Computed values

P on O's site in α-quartz SiO2 (P3221) (charge +1, C1 symmetry) was studied in HSE06 at r2SCAN's lattice (remark: the ground state's spin is unsure), where its mean distance from P to 2 Si neighbours (for the defect's P) equals 2.217 Å.